Calculated properties

wurtzite silicon carbide (-0.5% uniaxial strain along [0001]) was studied in PBE, where its lattice parameter along the a axis equals 3.093 angstrom, its unit cell dimension c equals 5.049 angstrom, its density equals 3.184 g/cc, its nearest-neighbor distance averaged over all atoms equals 1.892 angstrom, its min. C–1NN distance equals 1.892 angstrom and its longest C bond length in the first coordination shell equals 1.900 angstrom. As measured, unstrained SiC (2H wurtzite, P63mc) has a density of 3.2 g/cm³ (single crystal, X-ray density, X-ray diffraction). As measured, unstrained SiC (2H, P63mc) has a = 3.08 Å (approximate value).
Within PBEsol, CoFe$_{4}$Ni$_{3}$ in I4/mmm is found to have a volume per atom of 11 Å³ per atom.
NbP$_{2}$Ta in P$\bar{6}$m2 was studied in PET-OMAD-S (machine-learned potential), where its lowest optical phonon frequency at Γ (imaginary shown as negative) equals 175.0 1/cm.
CoSn2P2O10 in P21/c was studied in r2SCAN, where its net magnetization equals 0.2 μB/atom.
Within MACE-MPA-0 (machine-learned potential), CdMgNa$_{2}$ in P6$_{3}$/mmc is found to have a G$_{VRH}$ of 9.86 GPa, an aggregate Young's modulus Y (VRH) of 25.29 GPa, an elastic constant C$_{11}$ of 34.75 GPa, an elastic constant C$_{12}$ of 16.43 GPa, an elastic constant C$_{13}$ of 10.57 GPa and an elastic constant C$_{33}$ of 31.20 GPa.
TiNbC in P3m1 was studied in PBE, where its density equals 6.232 g/cc, its nearest-neighbor distance averaged over all atoms equals 2.153 angstrom, its lattice parameter along the a axis equals 3.085 angstrom, its unit cell dimension c equals 4.938 angstrom and its average nearest-neighbor distance at the 3-coordinate Nb site equals 2.183 angstrom.
Within HSE06, wurtzite GeSi is found to have a calculated direct band gap of 1.083 eV.
Within r2SCAN, Hf2S3Te in P3m1 (remark: doubtful: it includes the strain energy of another functional's geometry) is found to have a heat of formation of -1.6 eV atom⁻¹.
BaKNbO$_{6}$Zr in F$\bar{4}$3m was studied in LDA (remark: doubtful: it includes the strain energy of another functional's geometry), where its heat of formation equals -3.3 eV atom⁻¹.
Within PBE, O$_{6}$Pb$_{2}$SbSc in P4/mmm is found to have a volume per atom of 14 Å³ per atom.
NbS$_{8}$W$_{3}$ in Pmm2 (+2.4% biaxial strain in the (010) plane) was studied in LDA, where its DOS within ~0.4 eV of E$_{F}$ equals 0.217 states/eV per atom.
EuGe$_{2}$Pt in Immm was studied in PBE+U, where its net magnetization equals 1.8 μB/atom.